Computed values

Calculations on a surface Cu atom (bonded to 8 Cu, and to O of the adsorbate; level with the adsorbate-free surface's top heavy atom; one of 4 alike) beside the adsorbed product of the step H2O → OH* + H* (H2O dissociates at a bond to H) on bare Cu(100) (coverage 0.99 per nm²) with r2SCAN on r2SCAN+rVV10 geometries (remark: the product may have lower forms) yield an initial-state Bader charge of Cu (no core hole) of 0.15 e and a Bader charge of Cu with the core hole (hole charge included) of 0.63 e.